Computed values

Ru (ruthenium metal) [P63/mmc, no. 194], complex of an interstitial C atom and a substitutional P_Ru defect, 96 atoms in the defect-free supercell
functional: PBEsol on rescaled r2SCAN geometries
remark: not checked against measurements; the interaction reaches far, so further shells and periodic images may matter
binding energy of the lowest-energy configuration found (positive = attractive): 0.313 eV

Zr adatom on free-standing 1H-MoSe2 monolayer with a Mo monovacancy
functional: rev-vdW-DF2 on r2SCAN+rVV10 geometries
remark: the same calculation in r2SCAN+rVV10 missed its lab check
binding energy at the most stable site, relative to the free atom (positive = bound): 12.69 eV
transition-state energy for penetration relative to the free atom: -6.45 eV
most favorable site energy, adatom on the perfect sheet as reference: -10.12 eV
ΔE_TS for passing through the sheet (ref. adatom on pristine sheet): -3.87 eV

Ir (iridium) [Fm-3m, no. 225], interstitial N paired with Cu substituting for Ir, 108-site supercell, pair separation 3.20 Å, 2 common host neighbors, N coordinated by 4 Ir
functional: RPBE on rescaled r2SCAN geometries
remark: not checked against measurements
binding energy of the complex (positive if association is favoured): 0.091 eV

Mo (molybdenum) [Im-3m, no. 229], substitutional Ru-Cl pair (both on Mo sites), supercell of 108 sites, pair 3.04 Å apart on sites 2.73 Å apart, no host atom adjacent to both
functional: RPBE on rescaled r2SCAN geometries
remark: the same calculation in r2SCAN missed its lab check on indium's pairs in Cu and Ag
binding energy of the complex (positive if association is favoured): 0.304 eV

NiAl (nickel monoaluminide) [Pm-3m, no. 221], complex of substitutional Ru_Ni with off-centre O_Ni, CsCl-type, supercell with 108 lattice sites, 3.37 Å apart after relaxation, sites 4.05 Å apart in the perfect lattice, 3 host neighbours in common, O next to 4 Al and 1 Ni atoms
functional: DFT (r2SCAN)
remark: not checked against measurements; may include binding to the vacancy beside O
binding energy of the complex (positive if association is favoured): 0.089 eV

single Sc atom on S-deficient freestanding monolayer 1T-TiS2, with a closest pair of S atoms removed from the top and bottom surfaces
functional: r2SCAN+rVV10
remark: this method missed its lab check; the empty opening is metastable; at its deepest site the atom has taken the place of one Ti, which it pushed off
binding energy at the most stable site, relative to the free atom (positive = bound): 5.69 eV
energy at the most stable site relative to bulk Sc: -1.50 eV
most favorable site energy, adatom on the perfect sheet as reference: 0.48 eV

one Se atom on free-standing monolayer 1H-WSe2 with two Se vacancies, one in each face and as close as they can be
functional: HSE06-D3(BJ) on r2SCAN+rVV10 geometries
remark: barely checked against measurements
adsorption energy at the most favorable site (isolated-atom reference, positive if exothermic): 5.62 eV
lowest-energy-site energy relative to adsorption on the pristine layer: -4.21 eV

Cr on free-standing pristine 1L 1H-WSe2 under +2% biaxial strain (tensile)
functional: HSE06+rVV10 on r2SCAN+rVV10 geometries
remark: the same calculation in r2SCAN+rVV10 missed its lab check
binding energy at the most stable site, relative to the free atom (positive = bound): 0.80 eV
transition-state energy for penetration relative to the free atom: 1.26 eV

one Nb atom on free-standing pristine monolayer 1T-PtS2
functional: HSE06+rVV10 on r2SCAN+rVV10 geometries
remark: the same calculation in r2SCAN+rVV10 missed its lab check; at its deepest site the atom has taken the place of one Pt, which it pushed off
binding energy at the most stable site, relative to the free atom (positive = bound): 6.32 eV

W [Im-3m], O-O pair (interstitial O), 108-site supercell
functional: DFT (r2SCAN)
remark: not checked against measurements; the interaction reaches far, so further shells and periodic images may matter
binding energy of the lowest-energy configuration found (positive = attractive): 1.414 eV

single V atom on freestanding 1H-MoTe2 monolayer with one Te vacancy in the top Te layer
functional: rev-vdW-DF2 on r2SCAN+rVV10 geometries
remark: the same calculation in r2SCAN+rVV10 missed its lab check
binding energy at the most stable site, relative to the free atom (positive = bound): 4.75 eV
most favorable site energy, adatom on the perfect sheet as reference: -2.74 eV

Cu [Fm-3m], Ta-S pair (Ta on Cu's site and S on Cu's site), 108-site supercell, 2.46 Å apart, on lattice sites 2.53 Å apart, sharing 4 host neighbours
functional: PBEsol on rescaled r2SCAN geometries
remark: the same calculation in r2SCAN missed its lab check on indium's pairs in Cu and Ag; the interaction reaches far, so further shells and periodic images may matter
binding energy of the complex (positive if association is favoured): 0.285 eV